Simulation summary

Sm2Fe3Si5 in P4/mnc; r2SCAN meta-GGA (remark: 4f moments left out); d ln M/d ln V 6.11; bulk modulus 122 GPa
Li2SrPbBr6 in R3; r2SCAN+rVV10; CBM effective mass 0.93 m_0
PuAu2Zn in R-3m; r2SCAN meta-GGA; modulus of the Pu atomic spin moment with SO coupling 4.69 Bohr magnetons; spin contribution to the total magnetic moment with SOC 0.00 μB per formula unit
Ba5Ga5As in P-6m2; r2SCAN meta-GGA; volume-normalized absorption cross section of a small nanosphere in water (400–700 nm) 15 μm²/μm³; volume-normalized absorption cross section of a small nanosphere in water (700–1350 nm) 3.5 μm²/μm³
SrPt3P in P4mm; r2SCAN meta-GGA; calculated Eg (with SOC) 0.00 eV; vs experiment: SrPt3P (P4/nmm): band gap = 0 eV (a metal, no gap)
LaCo3P2 in Pmmn; r2SCAN meta-GGA; average volume of lanthanum atoms by Bader partitioning 18.5 Å³; average volume of cobalt atoms by Bader partitioning 11.5 Å³; average volume of phosphorus atoms by Bader partitioning 15.6 Å³
TlOsCl5 in P-1; r2SCAN+rVV10; total magnetic moment per atom 0.0 Bohr magnetons per atom
ordered Sr0.5Ca0.5Pd in Amm2; r2SCAN meta-GGA; unscreened Drude plasma frequency ħω_p 2.51 eV; lowest principal unscreened plasma frequency 2.17 eV; energy of the lowest plasmon mode 6.38 eV; plasmonic FOM (−Re ε/Im ε) at 633 nm 0.20; solar absorptivity of the opaque material 47 %; visible transmittance T_vis at a film thickness of 10 nm 39 %
Ca3CoN3 in Cmcm; r2SCAN shifted to the HSE06 gap; refractive index along the a axis at 589 nm 3.67; n (E ∥ b, λ = 589 nm) 3.02; RI at 589 nm (along c) 2.37
HfTaNb4 in C2/m; r2SCAN meta-GGA; distance between nearest niobium atoms 2.75 Å; distance between the nearest tantalum and niobium atoms 2.90 Å; distance between the nearest hafnium and niobium atoms 2.96 Å
Mg6Ga2Al in C2/m; r2SCAN meta-GGA; Vzz at the Ga nucleus 0.70 ×10²¹ V/m²; asymmetry parameter η of the Ga EFG tensor 0.51; magnitude of the Ga quadrupole coupling constant 2.90 MHz; maximum gallium nuclear quadrupole resonance (NQR) frequency 1.51 MHz; Vzz at the Al nucleus -1.59 ×10²¹ V/m²; asymmetry parameter η of the Al EFG tensor 0.27
Lu4Rh7Ge6 in Im-3m; r2SCAN meta-GGA; volume-normalized absorption cross section of a small nanosphere in water (400–700 nm) 13 μm²/μm³; volume-normalized absorption cross section of a small nanosphere in water (700–1350 nm) 4.1 μm²/μm³
chalcopyrite In0.5Al0.5As; r2SCAN+rVV10; shear modulus μ 36.1 GPa; Young's modulus E 92.2 GPa; negative ratio of transverse to axial strain 0.28; volumetric mass density 4.81 g/cm³; bulk modulus 68.7 GPa; universal anisotropy 0.59
Au4Zn2In in R-3m; r2SCAN meta-GGA; electron occupation of the 5d subshell per gold atom 9.7; EF-referenced center of mass of the occupied Au 5d partial DOS -4.79 eV; electron occupation of the 3d subshell per zinc atom 10; EF-referenced center of mass of the occupied Zn 3d partial DOS -7.80 eV; electron occupation of the 5s subshell per indium atom 1.4; EF-referenced center of mass of the occupied In 5s partial DOS -6.04 eV
LaNi2Ir in R-3m; r2SCAN meta-GGA (remark: metallic, and in good metals electrons carry most of the heat); Pugh ratio (K/G) 3.27; compressional wave velocity 4.15 km s⁻¹; transverse elastic wave velocity vt 1.93 km s⁻¹; average speed of sound 2.18 km s⁻¹; θ_Debye 246 K; lower limit of lattice thermal conductivity 0.64 W/m-K
Na3Y2ScO6 in C2/m; r2SCAN shifted to the HSE06 gap; threshold energy for direct absorption of 1 per micrometer 6.42 eV; calculated E_onset − Eg 0.37 eV; threshold energy for direct absorption of 10 per micrometer 6.50 eV; direct contribution to the absorption coefficient at 589 nm 0.00 per μm; ideal PCE at 0.5 μm absorber thickness (direct transitions only) 0.0 %
SrPt4Bi12 in Im-3; r2SCAN+rVV10; plasma frequency 3.56 eV; RMS Fermi velocity 5.49 ×10⁵ m/s; ρ0λ product 23.4 ×10⁻¹⁶ Ω m²
Pb2CeCrO6 in P2_1/c; HSE06 hybrid DFT; calculated Eg 1.2 eV
C8H6Cl4CuN4 in P21/c; r2SCAN+rVV10; elastic constant C46 -2.6 GPa
YPdSb2 in P4/nmm; r2SCAN meta-GGA; Fermi-level density of states 0.54 per eV per atom
Mg3Au3Al2 in P6_3/mcm; r2SCAN meta-GGA; magnitude of the Al quadrupole coupling constant 3.90 MHz; maximum aluminum nuclear quadrupole resonance (NQR) frequency 1.17 MHz
Ni3Pd5 in P4/mmm; r2SCAN meta-GGA; atomic volume 13 Å³ per atom
Na3Cr3SiS8 in R-3m; r2SCAN meta-GGA; total magnetic moment per atom 0.0 Bohr magnetons per atom
Cu2CdI3Br in Cm; r2SCAN+rVV10; calculated min. direct gap (incl. SOC) 1.32 eV